Simulation summary

trigonal intermetallic MnNi3Ga2 (P-3m1) was studied in PBEsol, where its density of electronic states g(E) within roughly 0.2 eV on either side of the Fermi level equals 0.591 states/eV per atom, its electron spin polarization in an energy window around E_F equals -26.20 % and its maximum site-projected spin moment equals 3.271 μB. Within r2SCAN, the rhombohedral intermetallic MgZr3Rh4(11-20) surface (R-3m) (slab thickness = 4.6 Å) is found to have a density of electronic states g(E) within roughly 0.2 eV on either side of the Fermi level of 0.691 states/eV per atom. the tetragonal intermetallic IrRh2Pt(110) surface (P4/mmm) (slab thickness = 5.7 Å) was studied in r2SCAN+SOC, where its density of electronic states g(E) within roughly 0.2 eV on either side of the Fermi level equals 1.403 states/eV per atom. Within r2SCAN, the (110) surface of HfZr3N4 (P4/mmm) (4.5 Å film) (remark: doubtful) is found to have a density of electronic states g(E) within roughly 0.2 eV on either side of the Fermi level of 0.380 states/eV per atom. the orthorhombic intermetallic TaNb2(010) surface (Cmmm) (slab thickness = 13.9 Å) was studied in r2SCAN, where its density of electronic states g(E) within roughly 0.2 eV on either side of the Fermi level equals 1.335 states/eV per atom. Within HSE06, VTi3C3N (R3m) is found to have a density of electronic states g(E) within roughly 0.2 eV on either side of the Fermi level of 0.242 states/eV per atom. Within rVV10, a 2D sheet of monoclinic nickel tantalum selenide NiTa2Se6 (C2/m) (1L) is found to have a density of electronic states g(E) within roughly 0.2 eV on either side of the Fermi level of 0.201 states/eV per atom. the tetragonal intermetallic ZrPt8(100) surface (I4/mmm) (slab thickness = 8.4 Å) was studied in HSE06 (remark: doubtful), where its density of electronic states g(E) within roughly 0.2 eV on either side of the Fermi level equals 0.751 states/eV per atom.